DFT (PBEsol) gives the Zr<sub>3</sub>Mn<sub>2</sub>Au(110) surface [P4/mmm, #123] (6.7 Å thick) a magnetic moment per atom of 0.4 Bohr magnetons per atom. HSE06 hybrid DFT gives TiVO<sub>4</sub> [C222<sub>1</sub>, #20] a magnetic moment per atom of 0.2 Bohr magnetons per atom. HSE06 hybrid DFT gives the (110) surface of VNbO4 [C2/c] (8.8 Å film) a magnetic moment per atom of 0.3 Bohr magnetons per atom. HSE06 hybrid DFT predicts that MnV2WO8 [Cmmm] has a magnetic moment per atom of 0.6 Bohr magnetons per atom. r2SCAN meta-GGA gives Rb<sub>2</sub>NiBr<sub>5</sub> [I4mm, #107] a magnetic moment per atom of 0.1 Bohr magnetons per atom. HSE06 hybrid DFT gives a (010) film of Fe2P2O7 (about 12 Å thick, with Cr for the outermost Fe) a magnetic moment per atom of 0.7 Bohr magnetons per atom. r2SCAN+D3(BJ)-ATM predicts that a 2D slab of OsO<sub>2</sub>Cl<sub>2</sub> [I4/mmm, #139] (1L) (remark: doubtful) has a magnetic moment per atom of 0.2 Bohr magnetons per atom. r2SCAN meta-GGA predicts that Ta<sub>8</sub>VCr<sub>3</sub>Fe<sub>4</sub> [P4/mmm, #123] (remark: doubtful) has a magnetic moment per atom of 0.3 Bohr magnetons per atom. DFT (PBEsol) predicts that CsCuCoS<sub>2</sub> [I-4m2, #119] has a magnetic moment per atom of 0.5 Bohr magnetons per atom. r2SCAN meta-GGA gives Sr<sub>2</sub>CuP<sub>2</sub>O<sub>8</sub> [C2/m, #12] (remark: not the ground state) a magnetic moment per atom of 0.1 Bohr magnetons per atom. DFT (PBEsol) predicts that MnCo<sub>2</sub>As<sub>2</sub> [P-3m1, #164] has a magnetic moment per atom of 0.5 Bohr magnetons per atom. BEEF-vdW gives a sheet of FeGeOSe [Pca21] (2 layers) (remark: not the ground state) a magnetic moment per atom of 1.0 Bohr magnetons per atom.